Computed values

Q: What does DFT-r2SCAN give for Ti3MnFe2 (No. 123)?
A: The electronic density of states near the Fermi level (within about 0.4 eV) is 0.455 states/eV per atom, the DOS spin polarization near EF is -47.19 % and the largest on-site spin moment is 1.010 Bohr magnetons.

Task: estimate the DFT-HSE06 result for a neutral vacancy on the oxygen sublattice in SrB2NbO6 (No. 148) (30-atom simulation cell, with respect to the elemental phases) (remark: doubtful: it includes the strain energy of another functional's geometry).
Answer: ΔEf 5.21 eV